Calculated properties

| compound | case | theory | remark | result |
|---|---|---|---|---|
| free-standing (111) slab of polar orthorhombic (Pca21) HfO$_{2}$ with 6 cation layers | polar c axis, 1 OH⁻ and 1 H⁺ on the positive and negative faces respectively, doping 2 Al_Hf and 1 O vacancy per 45 Å², dopants at the negative-face surface cation layer | r²SCAN on r²SCAN+rVV10 geometries | not checked against measurements; includes a lasting rearrangement of the host | solution energy E$_{sol}$ with respect to α-alumina and monoclinic HfO$_{2}$ 0.613 eV per Al |
| M-phase (P21/c) ZrO$_{2}$ ($\bar{1}$11) film with 6 layers of metal ions and vacuum on both sides | with 2 H2O taken up on each face, doped with 1 Al for Zr and 1 interstitial H per 44 Å² cell, dopants in the outermost cation layer | r²SCAN on r²SCAN+rVV10 geometries | not checked against measurements | dissolution energy of aluminium from α-alumina and H$_{2}$O, with monoclinic ZrO$_{2}$ as by-product 0.169 eV per Al |